| compound | space group | method | result |
|---|---|---|---|
| AgZrZnSn | Pmmm | r²SCAN | mass density 8.339 g/cm^3; avg. NN distance r_NN 2.950 Å; cell length a 4.119 Å; b-axis lattice constant 4.224 Å; c-axis length 4.384 Å; mean bond length between the Ag site and its 12 nearest neighbours 3.001 Å |
| CaGa2O4 | Cmcm | r²SCAN | mass density 5.580 g/cm^3; avg. NN distance r_NN 2.000 Å; cell length a 3.017 Å; b-axis lattice constant 9.825 Å; c-axis length 9.779 Å; mean bond length between the Ga site and its 6 nearest neighbours 2.029 Å |